Simulation summary

Formula; Space group; Method; Remark; Result
Ca2RuGe2; C2/m; DFT (r2SCAN); -; "mean Bader basin volume (Ca) 14.6 Å³; mean Bader basin volume (Ru) 23.6 Å³; mean Bader basin volume (Ge) 27.7 Å³"
BiAl(BO₃)₂; C2; r²SCAN shifted to the HSE06 gap with spin–orbit coupling; -; "refractive index at long wavelengths 1.73; electronic permittivity 3.01; refractive index at 589 nm 1.76; birefringence at long wavelengths 0.118; birefringence at 589 nm 0.128; Abbe number 36"
Mg3WRh4; P4/mmm; DFT (r2SCAN); -; "colour CIELAB (L*) 79; colour CIELAB (a*) 1; colour CIELAB (b*) 5; colour CIELAB (C*) 5"
Np₂ClF₆; Immm; r²SCAN+U; -; "colour CIELAB (L*) 33; colour CIELAB (a*) -1; colour CIELAB (b*) -1; colour CIELAB (C*) 1"
CeEuAl2O6; Imm2; DFT (r2SCAN); -; "resistivity times mean free path along worst axis 82.1 ×10⁻¹⁶ Ω m²; spin polarisation of current 93 %"
Zr₂CuGa₃; Cm; DFT (r2SCAN); metallic, and in good metals electrons carry most of the heat; "bulk over shear modulus 1.69; longitudinal sound speed 5.53 km/s; transverse sound speed 3.18 km/s; mean sound speed 3.53 km/s; Debye temperature 410 K; minimum lattice thermal conductivity 1.0 W/(m K)"
Ni₈Zn₂Sn; C2/m; DFT (r2SCAN); -; "shear modulus 70.7 GPa; Young's modulus 188 GPa; Poisson ratio 0.33; density 9.32 g/cm³; hydrostatic bulk modulus 184 GPa; universal anisotropy index 1.2"
Na2TlMnCl6; R3; r²SCAN+U+rVV10 shifted to the HSE06 gap; -; "refractive index at long wavelengths 1.98; electronic permittivity 3.91; refractive index at 589 nm 2.08; birefringence at long wavelengths 0.094; birefringence at 589 nm 0.052; onset of direct absorption at 1 per μm 1.31 eV"
K₄NpO₅; P1̄; DFT (r2SCAN); -; formation energy -2.37 eV/atom
Na₂AcPuSe₄; P2/m; r²SCAN+rVV10; -; electron effective mass 9.10 m_e
Ca₂Mg₂GeSi; P4mm; DFT (r2SCAN); -; "elastic constant (C11) 115 GPa; elastic constant (C12) 7.4 GPa; elastic constant (C13) 30.4 GPa; elastic constant (C33) 92.1 GPa; elastic constant (C44) 40.1 GPa; elastic constant (C66) 36.7 GPa"
HgCdAsBr; Pmma; r²SCAN+rVV10; -; "mean Bader charge (Hg) 0.21 e; mean Bader charge (Cd) 0.76 e; mean Bader charge (As) -0.36 e; mean Bader charge (Br) -0.60 e"